Calculated properties

Task: estimate the a collision-limit estimate on PBE0-D3(BJ) with Lindemann falloff result for the gas-phase reaction CF3C(O)CCOH → OHCCCO + CF3 (remark: not checked against measurements).
Answer: log10 of an upper bound on the rate constant in s⁻¹ (300 °C, in 100 Pa of N2) -5.7

Q: What does r²SCAN+rVV10 give for a shorted capacitor of tetragonal (P4mm) BaTiO3 (001) between SrO-ended SrRuO3(001) electrodes (17 cation planes thick, ending in TiO2, at -3% biaxial strain, cubic perovskite SrRuO3 strained to fit the film, abrupt single-domain model, at the interface that the polarization points away from) (remark: not checked against measurements)?
A: The distance from the film's outermost cations to the electrode's first plane is 2.05 Å, the buckling of the electrode's first plane is 0.16 Å, the Bader charge of the nearer half of the electrode is 1.97 e/nm², the mean Bader charge of the film's outermost O is -1.30 e and the greatest height of the film's O beyond its outermost cations is 0.17 Å.